Calculated properties

compound  symmetry  functional  result
RaNi2(AsO4)2  R-3  r²SCAN+U  Ni spin moment magnitude (with SOC) 1.71 μB
Mg3ReN4  Pmn21  DFT (r2SCAN)  Re spin moment magnitude (with SOC) 0.36 μB; total spin magnetization with SOC 0.97 μB per formula unit